Computed values

formula; case; method; remark; log10 of the net rate per site in s⁻¹, ignoring competing reactions (150 °C); log10 of the net rate per site in s⁻¹, ignoring competing reactions (250 °C); log10 of the net rate per site in s⁻¹, ignoring competing reactions (350 °C)
amorphous SiO₂ surface with an OH density of 4.1 nm⁻²; "reaction [C5H9O2]* + Ru(tmm)(CO)3 → [C5H9O2]Ru(tmm)(CO)2* + CO (Ru(tmm)(CO)3 = tricarbonyl(trimethylenemethane)ruthenium) at a full inhibitor layer of pivalic acid (bound by tBuCOOH + OH* → C5H9O2* + H2O; 2.8 per nm²), less one molecule per cell,, 1.45 nm² surface unit cell, gas-phase pressure of 10 Pa"; transition-state theory on HSE06-D3(BJ)//r2SCAN+rVV10; "not checked against measurements; an unconfirmed saddle; one patch of a glass that a learned potential made; the slab has a lower form; with estimated vibrations"; -14.1; -11.6; -9.8
non-crystalline Si₃N₄ with 4.3 surface NH₂ and 4.3 surface NH per square nanometer; "reaction N-H* + HfCp(NMe2)3 → N-Hf(C5H5)(NMe2)2* + HNMe2 (HfCp(NMe2)3 = (cyclopentadienyl)tris(dimethylamido)hafnium) at a full inhibitor layer of 2,2,6,6-tetramethyl-3,5-heptanedione (enol) (bound by Hthd + NH2* → C11H19O2* + NH3; 1.7 per nm²), 1.16 nm² surface unit cell, gas-phase pressure of 10 Pa"; transition-state theory on rev-vdW-DF2//r2SCAN+rVV10; "not checked against measurements; from a constrained structure, not a true saddle; its edge-sharing tetrahedra may be unusually reactive; one patch of a glass that a learned potential made; the final products' energy is unknown; the slab has a lower form; with estimated vibrations"; -86.0; -70.4; -59.7